crystal; symmetry; system; method; quadrupole coupling eQVzz/h of ¹³⁷Ba [MHz]; net spin on the atom (in its Voronoi cell) [electrons]
monoclinic HfO2; P21/c; Ba on Hf's site next to W on Hf's site, charge -1, spin 1/2, about C1 symmetry, nucleus: Ba with 8 O at 2.36 to 3.36 Å, part of the defect, 3.69 Å from the atom with the most spin; DD-PBE0 on HSE06 geometries; 112; -0.001